| Compound | Symmetry | System | Theory | Remark | Result |
|---|---|---|---|---|---|
| In2PdLi | Fm-3m, no. 225 | grain-boundary-free, perfectly rough surfaces (p = 0), orientationally averaged | r2SCAN+SOC + a Boltzmann size-effect model | not checked against measurements; its bulk resistivity comes from a calculation that missed its lab check | line resistivity at 295 K (5 nm CD, aspect ratio 1) 34.5 μΩ cm; line resistivity at 295 K (10 nm CD, aspect ratio 1) 22.1 μΩ cm; line resistivity at 295 K (20 nm CD, aspect ratio 1) 15.7 μΩ cm; line resistivity at 295 K (50 nm CD, aspect ratio 1) 12.0 μΩ cm |
| IrZr | Cmcm, no. 63 | (110) surface orientation, [001] transport direction, no grain boundaries, purely diffuse surface scattering | r2SCAN + a Boltzmann size-effect model | not checked against measurements; its bulk resistivity comes from a calculation that missed its lab check | line resistivity at 295 K (5 nm CD, aspect ratio 1) 47.8 μΩ cm; line resistivity at 295 K (10 nm CD, aspect ratio 1) 31.5 μΩ cm; line resistivity at 295 K (20 nm CD, aspect ratio 1) 22.9 μΩ cm |
| beta-molybdenum monoboride | - | grain-boundary-free, perfectly rough surfaces (p = 0), orientationally averaged | r2SCAN + a Boltzmann size-effect model | not checked against measurements; its bulk resistivity comes from a calculation that missed its lab check | line resistivity at 295 K (5 nm CD, aspect ratio 1) 28.3 μΩ cm; line resistivity at 295 K (10 nm CD, aspect ratio 1) 20.4 μΩ cm; line resistivity at 295 K (20 nm CD, aspect ratio 1) 16.5 μΩ cm; line resistivity at 295 K (50 nm CD, aspect ratio 1) 14.3 μΩ cm |
| AlAg2Li | Fm-3m, no. 225 | (111)-oriented single crystal, current in the (111) plane at 90° to [10-1], completely diffuse boundary scattering at the surfaces | r2SCAN + a Boltzmann size-effect model | not checked against measurements; its bulk resistivity comes from a calculation that missed its lab check | line resistivity at 295 K (5 nm CD, aspect ratio 1) 21.1 μΩ cm; line resistivity at 295 K (10 nm CD, aspect ratio 1) 12.9 μΩ cm; line resistivity at 295 K (20 nm CD, aspect ratio 1) 8.75 μΩ cm |
| Rh2YSi2 | I4/mmm, no. 139 | (100)-oriented single crystal, current in the (100) plane at 90° to [010], completely diffuse boundary scattering at the surfaces | r2SCAN + a Boltzmann size-effect model | not checked against measurements; its bulk resistivity comes from a calculation that missed its lab check | line resistivity at 295 K (5 nm CD, aspect ratio 1) 29.4 μΩ cm; line resistivity at 295 K (10 nm CD, aspect ratio 1) 20.5 μΩ cm; line resistivity at 295 K (20 nm CD, aspect ratio 1) 16.1 μΩ cm |
| L10 InMg | - | grain-boundary-free, perfectly rough surfaces (p = 0), orientationally averaged | RPBE + a Boltzmann size-effect model | not checked against measurements; its bulk resistivity comes from a calculation that missed its lab check | line resistivity at 295 K (5 nm CD, aspect ratio 1) 22.5 μΩ cm; line resistivity at 295 K (10 nm CD, aspect ratio 1) 14.3 μΩ cm; line resistivity at 295 K (20 nm CD, aspect ratio 1) 10.1 μΩ cm; line resistivity at 295 K (50 nm CD, aspect ratio 1) 7.60 μΩ cm |
| AlTi2N MAX phase | - | (10-11)-oriented single crystal, current in the (10-11) plane at 90° to [-12-10], completely diffuse boundary scattering at the surfaces | r2SCAN + a Boltzmann size-effect model | not checked against measurements; its bulk resistivity comes from a calculation that missed its lab check | line resistivity at 295 K (5 nm CD, aspect ratio 1) 43.9 μΩ cm; line resistivity at 295 K (10 nm CD, aspect ratio 1) 34.2 μΩ cm; line resistivity at 295 K (20 nm CD, aspect ratio 1) 29.0 μΩ cm |
| A15 Mo3Al | Pm-3n | averaged over orientations, single crystal with fully diffuse surfaces | r2SCAN + a Boltzmann size-effect model | not checked against measurements; its bulk resistivity comes from a calculation that missed its lab check | line resistivity at 295 K (5 nm CD, aspect ratio 1) 49.0 μΩ cm; line resistivity at 295 K (10 nm CD, aspect ratio 1) 34.7 μΩ cm; line resistivity at 295 K (20 nm CD, aspect ratio 1) 27.6 μΩ cm; line resistivity at 295 K (50 nm CD, aspect ratio 1) 23.6 μΩ cm |